Simulation summary

Crystal & Symmetry & Case & Theory & Remark & Result \\
\hline
valentinite (O3Sb2) & - & (001)-oriented surface, 10.8 Å thick film & r²SCAN+D3(BJ) & - & E_vac − E_CBM 3.29 eV \\
Bi2O6Zn(11-20) surface & P-31m & 8.2 Å thick film & vdW-DF2 & - & ionization energy 8.15 eV \\
Hg4Se2Te3Zn(11-20) surface & R3m & 4.4 Å thick film & r²SCAN & - & ionization energy 5.43 eV \\
Hf2RuSi2 & C2/m & Ru-site Mn, 1 of 6 replaced & r²SCAN & - & density of electronic states g(E) within roughly 0.4 eV on either side of the Fermi level 0.448 states/eV per atom \\
MoSi2Zr2 & P4/mbm & neutral Si-site vacancy, cell size N_atoms = 30 & HSE06 & - & density of electronic states g(E) within roughly 0.4 eV on either side of the Fermi level 0.347 states/eV per atom \\
Na2TiGeO5 & P4/nmm & neutral Ge vacancy, 36-atom cell & AM05+SOC & doubtful & theoretical largest eigenvalue gap in the neighborhood of the Fermi level 2.160 eV \\
Ca2Cl2NiO10Te4 & P-1 & neutral native Cl interstitial, cell size N_atoms = 38 & PBEsol & - & total magnetic moment per cell 3 μ_B; largest local spin magnetic moment μ_spin 1.451 μ_B \\
BiNbO4 & P-1 & - & optB88-vdW & doubtful: it includes the strain energy of another functional's geometry & formation energy -2.31 eV per atom \\
Pd3Se & Cmcm & - & BLYP & - & density of electronic states g(E) within roughly 0.2 eV on either side of the Fermi level 0.385 states/eV per atom \\
Ge2Si & P21 & (100) surface, 11.7 Å film, hydrogen-capped & LDA & - & E_vac − E_CBM 3.91 eV \\
B2 CoFe & Pm-3m & Fe-site Bi, 1 of 16 replaced & r²SCAN+rVV10 & - & density of electronic states g(E) within roughly 0.4 eV on either side of the Fermi level 0.451 states/eV per atom; spin polarization P close to the Fermi level -41.24 %; total magnetic moment per cell 74.06 μ_B; largest local spin magnetic moment μ_spin 3.130 μ_B \\
BaAu4Bi & F-43m & - & MS1 & doubtful: it includes the strain energy of another functional's geometry & formation energy -0.40 eV per atom \\
Ag2BBaSe4 & I-42m & B-site Al, 1 of 4 replaced & r²SCAN & - & energy of substitution -2.01 eV \\
PtAg3 & C2/m & - & LDA & - & density of electronic states g(E) within roughly 0.2 eV on either side of the Fermi level 0.354 states/eV per atom; average vF 8.210 10⁵ m/s \\
La3ScLu4S12 & Pm & - & HSE06 & doubtful: it includes the strain energy of another functional's geometry & alloy formation enthalpy from the Pnma parent compounds LaLuS3 and ScLuS3 9.713 meV per atom \\
H4K2Mg(100) surface & I4/mmm & 10.0 Å thick film & SevenNet-l3i5 (machine-learned potential) & - & surface energy γ 0.34 J/m² \\
AlGa4Ir & I4/mcm & - & vdW-DF3-opt1 & - & theoretical electronic band gap 0.00 eV \\
Cu5Ge & R32 & Ge-site Zn, 1 of 4 replaced & BEEF-vdW & - & density of electronic states g(E) within roughly 0.4 eV on either side of the Fermi level 0.287 states/eV per atom \\
RhZn7 & Fm-3m & - & r²SCAN & - & density of electronic states g(E) within roughly 0.4 eV on either side of the Fermi level 0.326 states/eV per atom \\
B19′ NiTi(100) surface & - & 11.3 Å thick film & r²SCAN & - & work function Φ 3.11 eV \\
CdHg2S2Se & Cmc21 & - & r²SCAN & doubtful: the gap is so narrow that the bands may be inverted & harmonic mean of the directional hole effective masses 0.121 m_0 \\
Cu5Pd5Y2 & Pmmm & Pd-site Ni (next to 4 Cu, 5 Pd and 3 Y), 1 of 10 replaced & HSE06 & - & energy of substitution 0.97 eV \\
SrCa2ZnN & Pmmm & Na substituting for Sr, 1 in 6 & PBEsol & - & energy of substitution 0.97 eV \\
CrPd8(100) surface & I4/mmm & 8.2 Å thick film & HSE06 & not the ground state & magnetic moment 0.17 μB/atom \\